Computed values

Task: estimate the RPBE on r²SCAN+rVV10 geometries result for lone Fe adatom on a suspended 1H-MoS$_{2}$ sheet, one layer thick, with a 21.8° tilt boundary of pentagons and heptagons with S-S bonds (remark: the same calculation in r2SCAN+rVV10 missed its lab check).
Answer: binding energy (at its deepest site, against the free atom, positive if bound) 4.73 eV, energy relative to the free atom (at the transition state for passing through) -3.77 eV, energy relative to an adatom on the pristine sheet (at its deepest site) -3.16 eV and energy relative to an adatom on the pristine sheet (at the transition state for passing through) -2.20 eV

Task: estimate the ωB97M-V/C-PCM//B3LYP-D4 result for the aqueous cleavage of the Si-N bond of Si(NHSiH3)2F-NHSiH3 (a cluster model of silicon nitride) by HF with H3O⁺ (3 further explicit waters, etchant at 1 mol/L, its parts already together, associative path) (remark: this method missed its lab check).
Answer: Gibbs energy of the product complex relative to the separated reactants (25 °C) -84.5 kJ/mol

Q: What does ωB97M-V without VV10//ωB97X-D3(BJ) give for gaseous ZnMe(SH) (name: methyl(sulfanyl)zinc) (remark: not checked against measurements)?
A: The mean static electronic polarizability is 9.22 Å³.

Q: What does r²SCAN+rVV10//rev-vdW-DF2 give for an adsorbed layer of OH on Si-terminated MnP-type RhSi(011), indexed with b < a < c (periodic surface cell of 1.58 square nanometres) (remark: not checked against measurements; the surface itself rearranges; lies above a mixture of thinner and denser layers in rev-vdW-DF2)?
A: The mean formation energy per adsorbate (6.3 per nm², against H2O(g) and H2(g)) is -1.11 eV, the mean formation energy per adsorbate (7.6 per nm², against H2O(g) and H2(g)) is -0.98 eV, the mean formation energy per adsorbate (10.1 per nm², against H2O(g) and H2(g)) is -0.80 eV and the mean formation energy per adsorbate (12.6 per nm², against H2O(g) and H2(g)) is -0.71 eV.

Task: estimate the scalar-relativistic r²SCAN result for an isolated pair of neutral Mn and Pd atoms (lowest electronic state found, spin-unrestricted).
Answer: expectation value of S² (0.25 Å apart) 3.76, expectation value of S² (0.3 Å apart) 0.75, expectation value of S² (0.35 Å apart) 3.75, expectation value of S² (0.4 Å apart) 3.75, expectation value of S² (0.45 Å apart) 3.76 and expectation value of S² (0.5 Å apart) 3.76

Q: What does r²SCAN-D4//PBE0-D3(BJ) give for the gas-phase reaction CoBr2 → CoBr + Br?
A: The bond dissociation enthalpy at 298 K is 366.4 kJ/mol.

Task: estimate the scalar-relativistic r²SCAN result for an isolated neutral Si–As atom pair (lowest electronic state found, unrestricted calculation).
Answer: expectation value of S² (0.2 Å apart) 3.75, expectation value of S² (0.25 Å apart) 3.76, expectation value of S² (0.3 Å apart) 3.75, expectation value of S² (0.35 Å apart) 3.75, expectation value of S² (0.4 Å apart) 0.78 and expectation value of S² (0.45 Å apart) 0.76

Task: estimate the rev-vdW-DF2 result for the reaction CF3CHO* → CF3CO* + H* on Ir(211) (remark: not checked against measurements).
Answer: reaction energy (each species adsorbed separately) -0.56 eV

Q: What does ωB97X-D3(BJ) give for the gas-phase reaction of Rh(CH$_{2}$CHCH$_{2}$)(CO) with HCl giving the oxidative-addition product RhH(CH$_{2}$CHCH$_{2}$)Cl(CO)?
A: The Hirshfeld charge on the Rh in the product is 0.35 e.

Q: What does DD-PBE0 on HSE06 geometries give for a vacant Ga site paired with the H interstitial in wurtzite GaN in P6$_{3}$mc, #186 (charge 0, spin 1, about Cs symmetry, nucleus: N with 3 Ga at 1.93 to 1.94 Å, with the most spin, mean of 2 alike)?
A: The isotropic ¹⁴N hyperfine coupling a is 15.7 MHz, the axial ¹⁴N hyperfine coupling b (A∥ = a + 2b) is 18.2 MHz, the quadrupole coupling eQVzz/h of ¹⁴N is 3.95 MHz and the net spin on the atom (in its Voronoi cell) is 0.792 electrons.

Q: What does B2GP-PLYP-D3(BJ)//ωB97X-D3(BJ) give for the gas-phase dissociative electron attachment e⁻ + iBu → CH3CH(CH)CH3 + H⁻ (parent molecule: isobutyl radical) (remark: not checked against measurements)?
A: The thermochemical threshold energy at 0 K is 4.03 eV.

Q: What does ωB97M-V without VV10//ωB97X-D3(BJ) give for gaseous RuH2Cl2 (name: dichlorodihydridoruthenium)?
A: The dipole moment is 0.41 D.

Q: What does RPA+rSE@PBEsol//r²SCAN+rVV10 give for RuCp2 adsorbed on hydroxylated monoclinic ZrO2(-111), with 4.5 bridging OH per nm² (coverage 0.75 per nm², intact) (remark: not checked against measurements)?
A: The adsorption energy (negative if bound) is -0.82 eV.

Task: estimate the RPBE//r²SCAN+rVV10 result for the reaction In* + 3 F* + Hacac(g) → In vacancy + InF2(acac)(g) + HF(g) at a top In atom (originally bonded to 3 O and 3 F) on fluorinated (111) facet of bixbyite In$_{2}$O$_{3}$ carrying 3.4 F per square nanometre (in-plane supercell area: 1.78 nm2) (remark: r2SCAN+rVV10 missed its lab check on which materials etch).
Answer: overall reaction energy per atom removed 3.25 eV

Task: estimate the rev-vdW-DF2 result for the band of the symmetric Ga-C stretch of CH3 bonded to Ga (mixed with the motion of the slab's own bonds; 2 modes per cell) at the reacting site after the step O-H* + GaMe3 → O-GaMe2* + CH4 on Q³ α-cristobalite SiO$_{2}$(101) surface (4.9 SiOH nm⁻²) (slab model with a cell area of 1.6 nm²) (remark: not checked against measurements; the product may have lower forms; less sure, as it couples to atoms that were held).
Answer: infrared intensity (per cell, field normal to the surface) 13 km/mol

Task: estimate the HISS result for interstitial F in amorphous In-Ga-Zn oxide (In:Ga:Zn = 4:2:3) (at a site where it rests at charge -1 as a fluoride ion, with F bonded to Zn at 2.01 Å, In at 2.35 Å, Zn at 2.46 Å, Fermi level at the conduction band minimum, against ½F2) (remark: a learned potential made the glass; not checked against measurements; one site in one model).
Answer: formation energy (charge -1) -3.07 eV